crystal & space group & case & method & result \\
\hline
AuCu3-type ScPd3 (111) & - & 6.8 Å slab & DFT-PBEsol & WF 4.59 eV \\
Sb2Se2Te & - & 2D form & DFT (LDA) & calculated widest gap in the density of states around EF 0.788 eV; calculated highest occupied to lowest unoccupied eigenvalue gap 0.788 eV \\
MgGeO3 & #12 & neutral V_O center (next to 1 Ge and 2 Mg), supercell size: 30 atoms, reference: pure elements & DFT-PBEsol & formation enthalpy 3.86 eV \\
CdZnTe2 & #156 & - & DFT-PBE & V/N 32.8 Å³ per atom \\